First-principles data

Ba2SnO2S2 (P21/m) / r²SCAN / avg. NN distance at the Sn site (2 neighbors): 1.992 angstrom